Computed values

r²SCAN gives an O atom (bonded to 2 In and 2 Zn; 2.75 Å from the defect) at an O vacancy holding two H (charge +2; as one H on metal and a hydroxyl; the missing O was bonded to 3 In and 1 Zn; nearest metals In at 2.1 Å, In at 2.1 Å, In at 2.6 Å, Zn at 2.9 Å and In at 3.2 Å) in a-InZnO (In:Zn = 2:1) (remark: such values missed their lab check; a learned potential made the glass) a C_Q (e²qQ/h) of ¹⁷O of -2.15 MHz and a η (EFG) of 0.60.

HSE06 on r²SCAN geometries predicts that an O atom (bonded to 3 In and 1 Zn; 3.69 Å from the defect) at interstitial H (charge +1; as a hydroxyl; nearest metals Ga at 2.3 Å, In at 2.5 Å, Ga at 2.8 Å, In at 2.9 Å and Zn at 3.0 Å) in a-In–Ga–Zn–O with cation ratio In:Ga:Zn = 5:1:3 (remark: such values missed their lab check; a learned potential made the glass; includes a lasting rearrangement of the glass) has a C_Q (e²qQ/h) of ¹⁷O of 2.69 MHz.

LAK on r²SCAN geometries predicts that an O atom (bonded to 1 Ga and 3 Zn; 3.27 Å from the defect) at an O vacancy (charge 0; the missing O was bonded to 2 Ga and 1 Zn; nearest metals Ga at 1.4 Å, Zn at 1.8 Å, Ga at 2.0 Å, Zn at 3.1 Å and Zn at 3.2 Å) in a-GaZnO (Ga:Zn = 1:1) (remark: such values missed their lab check; a learned potential made the glass) has a C_Q (e²qQ/h) of ¹⁷O of -3.52 MHz.

LAK on r²SCAN geometries predicts that an O atom (bonded to 3 Ga at 1.86 to 1.98 Å) in a-GaZnO (Ga:Zn = 5:1) (defect-free, quenched sample 3) (remark: such values missed their lab check; a learned potential made the glass; the sign means little, as η is near 1) has a C_Q (e²qQ/h) of ¹⁷O of -4.85 MHz.

LAK on r²SCAN geometries gives an O atom (bonded to 3 In and 1 Ga; 2.74 Å from the defect) at interstitial H (charge -1; as a hydroxyl; nearest metals In at 2.4 Å, In at 2.7 Å, In at 2.7 Å, In at 3.0 Å and Ga at 3.2 Å) in amorphous In-Ga-Zn oxide (In:Ga:Zn = 3:1:1) (remark: such values missed their lab check; a learned potential made the glass; the structure isn't a minimum in HSE06; it may ionize in a larger cell; metals trap two of the electrons, and in HSE06 such forms are almost never as stable as charge +1) a C_Q (e²qQ/h) of ¹⁷O of -2.06 MHz.

r²SCAN gives an O atom (bonded to 2 In and 1 Ga; 2.58 Å from the defect) at an O vacancy holding two H (charge 0; as two H on metals; the missing O was bonded to 3 In and 1 Ga; nearest metals Ga at 2.1 Å, In at 2.2 Å, In at 2.2 Å, In at 2.3 Å and In at 3.6 Å) in amorphous In-Ga oxide (In:Ga = 3:1) (remark: such values missed their lab check; a learned potential made the glass) a C_Q (e²qQ/h) of ¹⁷O of 4.84 MHz and a η (EFG) of 0.81.

HSE06 on r²SCAN geometries predicts that an O atom (bonded to 2 In and 1 Ga; 2.77 Å from the defect) at an O vacancy (charge +2; the missing O was bonded to 3 In and 1 Ga; nearest metals In at 2.4 Å, Ga at 2.5 Å, In at 2.5 Å, In at 2.6 Å and Ga at 3.3 Å) in a-InGaO (In:Ga = 2:1) (remark: such values missed their lab check; a learned potential made the glass; includes a lasting rearrangement of the glass) has a C_Q (e²qQ/h) of ¹⁷O of 4.12 MHz.

r²SCAN predicts that an O atom (bonded to 2 In, 1 Ga and 1 Zn; 3.87 Å from the defect) at interstitial H (charge -1; as H on metal; nearest metals Ga at 1.6 Å, Zn at 2.1 Å, In at 2.8 Å, Zn at 3.0 Å and Zn at 3.2 Å) in a-In–Ga–Zn–O with cation ratio In:Ga:Zn = 1:2:1 (remark: such values missed their lab check; a learned potential made the glass; usually not the lowest form at this charge) has a C_Q (e²qQ/h) of ¹⁷O of 0.82 MHz and a η (EFG) of 0.83.

r²SCAN gives an O atom (bonded to 1 In and 3 Zn; 3.01 Å from the defect) at an O vacancy holding one H (charge -1; as H on metal; the missing O was bonded to 2 In and 1 Ga; nearest metals Ga at 1.6 Å, In at 1.7 Å, In at 2.4 Å, Zn at 3.3 Å and Zn at 3.7 Å) in a-In–Ga–Zn–O with cation ratio In:Ga:Zn = 5:1:6 (remark: such values missed their lab check; a learned potential made the glass; it may ionize in a larger cell; metals trap two of the electrons, and in HSE06 such forms are almost never as stable as charge +1) a C_Q (e²qQ/h) of ¹⁷O of 2.69 MHz and a η (EFG) of 0.14.

HSE06 on r²SCAN geometries predicts that an O atom (bonded to 3 Ga; 3.00 Å from the defect) at an O vacancy (charge 0; the missing O was bonded to 2 Ga and 1 Zn; nearest metals Ga at 1.4 Å, Ga at 1.6 Å, Zn at 2.4 Å, Ga at 3.1 Å and Ga at 3.3 Å) in amorphous Ga-Zn oxide (Ga:Zn = 2:1) (remark: such values missed their lab check; a learned potential made the glass) has a C_Q (e²qQ/h) of ¹⁷O of 6.73 MHz.

r²SCAN gives an O atom (bonded to 1 Ga and 3 Zn; 2.86 Å from the defect) at an O vacancy holding two H (charge 0; as two H on metals; the missing O was bonded to 1 Ga and 3 Zn; nearest metals Ga at 1.8 Å, Zn at 2.1 Å, Zn at 2.2 Å, Zn at 3.1 Å and Zn at 3.2 Å) in amorphous Ga-Zn oxide (Ga:Zn = 1:2) (remark: such values missed their lab check; a learned potential made the glass; includes a lasting rearrangement of the glass) a C_Q (e²qQ/h) of ¹⁷O of -2.90 MHz and a η (EFG) of 0.77.

r²SCAN predicts that an O atom (bonded to 1 In and 2 Ga; 2.94 Å from the defect) at an O vacancy (charge +2; the missing O was bonded to 3 Ga; nearest metals Ga at 1.6 Å, Ga at 2.4 Å, Ga at 3.1 Å, In at 3.3 Å and Ga at 3.6 Å) in a-InGaO (In:Ga = 1:5) (remark: such values missed their lab check; a learned potential made the glass; includes a lasting rearrangement of the glass) has a C_Q (e²qQ/h) of ¹⁷O of 6.21 MHz and a η (EFG) of 0.46.

LAK on r²SCAN geometries gives an O atom (bonded to 2 In and 2 Ga; 2.42 Å from the defect) at an O vacancy holding one H (charge -1; as H on metal; the missing O was bonded to 1 In and 2 Ga; nearest metals Ga at 1.5 Å, In at 1.6 Å, Ga at 2.3 Å, Ga at 3.3 Å and In at 3.4 Å) in a-InGaO (In:Ga = 1:2) (remark: such values missed their lab check; a learned potential made the glass; metals trap two of the electrons, and in HSE06 such forms are almost never as stable as charge +1) a C_Q (e²qQ/h) of ¹⁷O of 2.25 MHz.

LAK on r²SCAN geometries gives an O atom (bonded to 3 Ga; 3.42 Å from the defect) at interstitial H (charge +1; as a hydroxyl; nearest metals Ga at 2.5 Å, Ga at 2.5 Å, Ga at 2.6 Å, Ga at 2.8 Å and Ga at 2.8 Å) in amorphous form of Ga₂O₃ (remark: such values missed their lab check; a learned potential made the glass; the sign means little, as η is near 1) a C_Q (e²qQ/h) of ¹⁷O of -4.53 MHz.

HSE06 on r²SCAN geometries predicts that an O atom (bonded to 1 Ga and 3 Zn; to 1 In, 1 Ga and 2 Zn without the defect; 1.94 Å from the defect) at an O vacancy with two H 3.6 and 3.9 Å away (charge +2; as one H on metal and a hydroxyl; the missing O was bonded to 1 In and 3 Zn; the metals nearest to the vacant site are Zn at 1.7 Å, Zn at 2.2 Å, Zn at 2.2 Å, In at 2.5 Å and Zn at 3.0 Å) in a-In–Ga–Zn–O with cation ratio In:Ga:Zn = 2:1:3 (remark: such values missed their lab check; a learned potential made the glass) has a C_Q (e²qQ/h) of ¹⁷O of 2.18 MHz.

r²SCAN gives an O atom (bonded to 2 In and 1 Ga; 3.93 Å from the defect) at interstitial H (charge -1; as H on metal; nearest metals In at 1.8 Å, Ga at 2.9 Å, Ga at 3.0 Å, Ga at 3.2 Å and Ga at 3.3 Å) in amorphous In-Ga oxide (In:Ga = 1:1) (remark: such values missed their lab check; a learned potential made the glass; usually not the lowest form at this charge) a C_Q (e²qQ/h) of ¹⁷O of 2.69 MHz and a η (EFG) of 0.55.

HSE06 on r²SCAN geometries predicts that an O atom (bonded to 2 In and 2 Zn; to 2 In and 1 Zn without the defect; 3.73 Å from the defect) at an O vacancy holding one H (charge -1; as H on metal; the missing O was bonded to 2 In and 2 Zn; nearest metals In at 1.9 Å, Zn at 2.1 Å, Zn at 2.1 Å, In at 2.2 Å and Zn at 3.5 Å) in a-InZnO (In:Zn = 1:2) (remark: such values missed their lab check; a learned potential made the glass; it may ionize in a larger cell; metals trap two of the electrons, and in HSE06 such forms are almost never as stable as charge +1) has a C_Q (e²qQ/h) of ¹⁷O of 3.11 MHz.

r²SCAN gives an O atom (bonded to 2 In and 1 Ga; to 2 In, 1 Ga and 1 Zn without the defect; 3.67 Å from the defect) at interstitial H (charge +1; as a hydroxyl; nearest metals In at 2.4 Å, In at 2.6 Å, Ga at 3.0 Å, In at 3.1 Å and In at 3.3 Å) in amorphous In-Ga-Zn oxide (In:Ga:Zn = 3:2:1) (remark: such values missed their lab check; a learned potential made the glass) a C_Q (e²qQ/h) of ¹⁷O of -4.50 MHz and a η (EFG) of 0.47.

LAK on r²SCAN geometries gives an O atom (bonded to 1 Ga and 3 Zn; 3.91 Å from the defect) at interstitial H (charge +1; as a hydroxyl; nearest metals Ga at 2.4 Å, Ga at 2.5 Å, Zn at 2.8 Å, In at 3.4 Å and Zn at 3.5 Å) in a-In–Ga–Zn–O with cation ratio In:Ga:Zn = 1:3:6 (remark: such values missed their lab check; a learned potential made the glass) a C_Q (e²qQ/h) of ¹⁷O of 2.82 MHz.

LAK on r²SCAN geometries gives an O atom (bonded to 3 In and 1 Zn; to 4 In without the defect; 3.98 Å from the defect) at interstitial H (charge +1; as a hydroxyl; nearest metals Zn at 2.3 Å, Zn at 2.5 Å, Zn at 2.8 Å, Ga at 3.1 Å and Zn at 3.1 Å) in amorphous In-Ga-Zn oxide (In:Ga:Zn = 3:1:2) (remark: such values missed their lab check; a learned potential made the glass) a C_Q (e²qQ/h) of ¹⁷O of 1.68 MHz.

LAK on r²SCAN geometries gives an O atom (bonded to 2 Ga and 1 Zn; 3.29 Å from the defect) at interstitial H (charge -1; as H on metal; nearest metals Zn at 1.6 Å, Ga at 1.8 Å, Ga at 2.4 Å, Ga at 2.8 Å and Ga at 2.9 Å) in amorphous In-Ga-Zn oxide (In:Ga:Zn = 1:4:1) (remark: such values missed their lab check; a learned potential made the glass; usually not the lowest form at this charge; includes a lasting rearrangement of the glass) a C_Q (e²qQ/h) of ¹⁷O of 1.98 MHz.

HSE06 on r²SCAN geometries gives an O atom (bonded to 1 In, 1 Ga and 2 Zn; 2.81 Å from the defect) at an O vacancy with one H 3.1 Å away (charge -1; as H on metal; the missing O was bonded to 1 Ga and 2 Zn; the metals nearest to the vacant site are Zn at 1.6 Å, Ga at 1.6 Å, Zn at 2.2 Å, Zn at 2.6 Å and In at 3.3 Å) in a-In–Ga–Zn–O with cation ratio In:Ga:Zn = 2:1:1 (remark: such values missed their lab check; a learned potential made the glass; the structure isn't a minimum in HSE06; it may ionize in a larger cell; metals trap two of the electrons, and in HSE06 such forms are almost never as stable as charge +1) a C_Q (e²qQ/h) of ¹⁷O of 4.00 MHz.

LAK on r²SCAN geometries predicts that an O atom (bonded to 1 In and 3 Zn at 1.94 to 2.11 Å) in a-InZnO (In:Zn = 1:5) (defect-free, quenched sample 3) (remark: such values missed their lab check; a learned potential made the glass; the sign means little, as η is near 1) has a C_Q (e²qQ/h) of ¹⁷O of -2.03 MHz.

r²SCAN predicts that an O atom (bonded to 2 In and 1 Ga; 3.66 Å from the defect) at interstitial H (charge -1; as a hydroxyl; nearest metals Ga at 2.4 Å, Zn at 2.4 Å, In at 2.7 Å, Ga at 3.0 Å and Ga at 3.0 Å) in a-In–Ga–Zn–O with cation ratio In:Ga:Zn = 1:3:2 (remark: such values missed their lab check; a learned potential made the glass; metals trap two of the electrons, and in HSE06 such forms are almost never as stable as charge +1) has a C_Q (e²qQ/h) of ¹⁷O of 6.26 MHz and a η (EFG) of 0.46.